Calculations on wurtzite ZnO ((0001)-plane biaxial strain: +3.6%) with WC yield an effective mass of electrons of 0.13 m₀. When unstrained ZnO (hexagonal (C6v), P63mc) is measured, the electron mass is 0.28 m_e (single crystal).
With PBEsol, we obtain for VWN2 in Imm2, no. 44 a cell length a of 2.799 angstrom, a b-axis length of 5.465 angstrom, a c-axis length of 4.828 angstrom, a mass density of 11.82 g/cc and a mean distance to the closest neighbouring atom of 2.106 angstrom.
With PBE, we obtain for c-BP (under 12 GPa) an effective mass of electrons of 0.32 m₀. Experimentally, BP (zincblende, F-43m) at ambient pressure has an electron mass of 0.67 m_e (300 K).
With r²SCAN, we obtain for fcc Al (+1.5% biaxial strain in (001), no Poisson relaxation) an intrinsic resistivity at 300 K of 2.4 μΩ-cm. Experiment gives unstrained Al (Fm-3m) a resistivity of 2.7 μΩ cm.
Calculations on B1 CaO ((001)-plane biaxial strain: +3.6%) with PBE yield an effective mass of electrons of 0.61 m₀. In experiments on unstrained CaO (phase not stated), the electron mass is 0.68 m_e (700 to 800 K, polaron, Hall mobility).
With r²SCAN, we obtain for HfMoN in P3m1 (on the lattice of HfMoC) a density of states N(E) averaged over approximately E_F ± 0.2 eV of 0.346 states/eV per atom, a ⟨v_F⟩ of 5.650 10⁵ m/s, a Drude plasma energy ħω_p averaged over directions of 4.659 eV, an in-plane Drude plasma frequency of 4.491 eV, a free-carrier plasma energy in the c direction of 4.978 eV and a mean ρ_0 × λ over crystal directions of 13.84 10⁻¹⁶ Ω m².
Calculations on HfWC in P3m1, no. 156 with PBE (remark: doubtful: it includes the strain energy of another functional's geometry) yield a heat of formation of -0.44 eV/atom.
With WC, we obtain for hexagonal TaB2 ((11-20)-plane biaxial strain: -2%) a density of states N(E) averaged over approximately E_F ± 0.2 eV of 0.305 states/eV per atom and a ⟨v_F⟩ of 9.138 10⁵ m/s.